With DD-r2SCAN, we obtain for a complex of tantalum replacing zirconium and strontium replacing zirconium in monoclinic zirconium dioxide (lowest-energy configuration for each charge state) (remark: not checked against measurements) a (−2/−1) double acceptor level above the valence band of 5.34 eV, a pressure dependence of the (-1/-2) level above E_V, d(E_T − E_V)/dP of 18 meV/GPa and a pressure coefficient of the (-1/-2) transition level relative to the conduction band, as depth below the CBM of -16 meV/GPa.
Calculations on the gas-phase oxidative addition Ru(acac)2(CO) + SiH2Cl2 → RuH(SiHCl2)(acac)2(CO) (acac: acetylacetonate) with PBE0-D3(BJ)//ωB97X-D3(BJ) (remark: the same calculation in ωB97M-V missed its lab check on transition metals' reaction enthalpies; the bond is only partly broken in the product) yield a 298 K reaction enthalpy of -88.6 kJ mol⁻¹.